Calculated properties

glassy GeS2, reaction S-S + CH3OH → S-OCH3 + H-S of one molecule with one S-S bond, at a single 2.06 Å bond chosen to give a low transition state, with the attacked S bonded to 1 S and 1 Ge and the departing S bonded to 1 S and 1 Ge at 100° to the bond by r2SCAN+rVV10 (remark: a learned potential made the glass; other bonds change too) -> ZPVE contribution to the reaction energy ΔEr (w.r.t. the gas-phase reactant and guest-free glass) -0.01 eV
(2×1)-reconstructed Si0.5Ge0.5(100) surface with each dimer atom terminated by one hydrogen atom, etch step (*Si)2(*SiH)GeH → the surface without it + GeH2(g) (GeH2 leaving, with its neighbour's H), at the Ge that starts bonded to H at 1.54, Si at 2.40, Si at 2.41 and Si at 2.44 Å, whose 2.41 Å bond breaks, whose 2.40 Å bond breaks, whose 2.44 Å bond breaks, 1.22 nm² cell by r2SCAN+rVV10 (remark: for the first to leave a perfect terrace; one random arrangement of the alloy; other bonds change too) -> ΔZPE (separated products minus reactants) -0.20 eV
Ge(110), with one H on each top Ge atom, etch step (*Ge)(*GeH)2Ge• + ClF3(g) → (*Ge)(*GeH)2GeF + ClF2(g) (the dangling bond taking F from ClF3), 1.36 nm² cell by r2SCAN+rVV10 (remark: a structure isn't fully relaxed; other bonds change too) -> ΔE_ZPE (separated reactants → separated products) -0.04 eV
pristine TiN(100) surface, etch step *NH2 + *NH → *N + NH3(g) (NH3 forming from NH2 and a neighbouring NH; once the site has reacted with 3 HBr), 1.16 nm² supercell by r2SCAN+rVV10 (remark: the initial surface may have a lower form; the reference surface relaxed to a lower form) -> ΔE_ZPE for the reaction to the separated products -0.06 eV
adsorbate-free amorphous InGaZnO4, etch step F2(g) → F (on 1 O) + F (on 2 Zn) (F2 breaking its F-F bond), cell area 1.16 nm² by r2SCAN+rVV10 (remark: a lower product lies off this path; one patch of a glass that a learned potential made) -> change in zero-point energy from the separated reactants to the product 0.03 eV
clean tantalum (110) surface, reaction AlMe2* → AlMe* + Me* (further dissociation; following AlMe3 → AlMe2* + Me*; the grafted Al is bonded to four Ta of the surface), 1.23 nm² supercell by r2SCAN+rVV10 (remark: the initial surface has a lower form) -> ZPE correction to the reaction energy -0.02 eV
ZnF2(110), ligand transfer F* + AlCl(CH3)2 → CH3* + AlFCl(CH3), which hands CH3 to a top Zn atom (originally bonded to 5 F; already with 1 CH3 in place of as many F), 1.65 nm² cell by r2SCAN+rVV10 (remark: other bonds change too; the ligand ends on another atom) -> ZPVE correction to ΔE_rxn (separated products relative to separated reactants) 0.03 eV
hydroxylated bixbyite In2O3 (111) surface at a bridging-OH density of 3.4 nm⁻², etch step HBr(g) → Br (held as an anion, near the surface but with no covalent bond to it) + H (on 1 O) (HBr splitting its H-Br bond, starting over In and O), cell area 1.78 nm² by r2SCAN+rVV10 -> change in zero-point energy from the separated reactants to the product 0.15 eV
adsorbate-free, SrO-terminated (001) slab of tetragonal SrTiO3, etch step CHF3(g) → CHF2 (on 1 O and 2 Sr) + F (on 4 Sr and 1 Ti), with the surface's Ti-O, Sr-O and Sr-O parted (CHF3 breaking its C-F bond), 1.21 nm² supercell by r2SCAN+rVV10 -> zero-point vibrational energy correction to the reaction energy, separated reactants to product -0.02 eV
(110) surface of CuCl, ligand transfer Cl* + Hhfac → hfac* + HCl, which hands hfac to a top Cu atom (originally bonded to 3 Cl), 1.60 nm² supercell by r2SCAN+rVV10 (remark: the product has a lower form; the whole slab distorted, so it may not be the real surface) -> ZPVE correction to ΔE_rxn (separated products relative to separated reactants) -0.16 eV
clean (0001) facet of α-Al2O3, ligand transfer O* + BF3 → O-BF2* + F*, which hands F to a top Al atom (originally bonded to 3 O), 1.37 nm² supercell by r2SCAN+rVV10 (remark: other bonds change too) -> zero-point vibrational energy correction to the reaction energy, separated reactants to product 0.00 eV
clean aluminum (111) surface, reaction F* + SiF3* → SiF4 (ligand's removal by a reducing agent's fragment; following SiF4 → SiF3* + F*; the grafted Si is bonded to one Al of the surface), 1.10 nm² supercell by r2SCAN+rVV10 (remark: other bonds change too; the reference surface isn't in its lowest form) -> ZPE contribution to the reaction energy, taken to the separated products 0.04 eV
hydroxylated monoclinic-phase HfO2(-111) at 2.3 terminal plus 2.3 bridging OH per nm², reaction O-H* + NbCl5 → O-NbCl4* + HCl (first ligand exchange), cell area 1.31 nm² by r2SCAN+rVV10 (remark: a surface atom is also pulled from its site; other bonds change too) -> ZPE contribution to ΔE_rxn (separated products relative to separated reactants) -0.14 eV
bare MgO(100), etch step CCl4(g) → CCl3 (on 2 Mg) + Cl (on 2 Mg), where the CCl3 is held only through its Cl, with no bond from its C to the surface (CCl4 breaking its C-Cl bond), 1.41 nm² cell by r2SCAN+rVV10 (remark: a far lower form of the product probably exists) -> change in zero-point energy from the separated reactants to the product -0.04 eV
amorphous LaAlO3, reaction La-O + HCl → La-Cl + H-O of one molecule with one La-O bond, at one 2.28 Å bond picked for a low transition state, with the attacked La bonded to 6 O, and the leaving O to 3 La at angles of 103° and 114° to the bond by r2SCAN+rVV10 (remark: a learned potential made the glass; other bonds change too; the molecule falls apart with no barrier; the attacked bond doesn't fully break) -> ZPVE contribution to the reaction energy ΔEr (w.r.t. the gas-phase reactant and guest-free glass) 0.16 eV
Cl-Si(100) surface (2×1, 1 Cl on each dimer atom), etch step (*Si)2(*SiCl)CCl → the surface without it + CCl2(g) (CCl2 leaving, with its neighbour's Cl; C in place of the reacting Si atom), cell area 1.18 nm² by r2SCAN+rVV10 (remark: for the first to leave a perfect terrace; other bonds change too) -> ΔZPE (separated products minus reactants) -0.15 eV
(010) surface of fluorinated β-Ga2O3, 11.6 F atoms/nm², ligand transfer F* + SiBr(CH3)3 → Br* + SiF(CH3)3, which hands Br to a top Ga atom (originally bonded to 3 F and 2 O), 1.37 nm² supercell by r2SCAN+rVV10 (remark: the ligand ends on another atom; the surface is metastable, as it has a lower form) -> ZPVE correction to ΔE_rxn (separated products relative to separated reactants) 0.01 eV
GaN(10-10) facet whose top Ga atoms each carry one NH2 and whose top N atoms each carry one H, etch step *Ga + *NH2 + HCl(g) → *Ga-Cl + NH3(g) (HCl turning NH2 into NH3), cell area 0.99 nm² by r2SCAN+rVV10 -> ΔE_ZPE (separated reactants → separated products) 0.07 eV
adsorbate-free α-quartz SiO2(0001) slab capped by siloxane linkages, reaction WF6 → WF5* + F* (dissociative adsorption), cell area 1.44 nm² by r2SCAN+rVV10 (remark: another bond may react more easily; may be largely strain) -> zero-point energy correction to ΔE_rxn (separated reactants → product) 0.01 eV
glassy TiO2, reaction Ti-O + CH3OH → Ti-OCH3 + H-O of one molecule with one Ti-O bond, at a typical 1.96 Å bond making Ti–O–Ti angles of 99° and 102°, target Ti bonded to 6 O, leaving O to 3 Ti by r2SCAN+rVV10 (remark: a learned potential made the glass; other bonds change too; the attacked bond doesn't fully break) -> ZPVE contribution to the reaction energy ΔEr (w.r.t. the gas-phase reactant and guest-free glass) 0.14 eV
amorphous BN with sp² bonding, reaction B-N + HCl → B-Cl + H-N of one molecule with one B-N bond, one site selected for a low-lying product, d(B–N) = 1.51 Å, ∠B–N–B = 105° and 135° involving this bond, attacked B with 3 N neighbors, leaving N with 3 B by r2SCAN+rVV10 (remark: the glass is a bond-switching model; the molecule splits at another bond first) -> ZPVE contribution to the reaction energy ΔEr (w.r.t. the gas-phase reactant and guest-free glass) 0.20 eV
wurtzite-structured ZnO(10-10) with no adsorbates, reaction WF5* → WF4* + F* (further dissociation; following WF6 → WF5* + F*; the grafted W is bonded to one O of the surface), 1.34 nm² supercell by r2SCAN+rVV10 (remark: the initial surface has a lower form) -> ZPE correction to the reaction energy -0.03 eV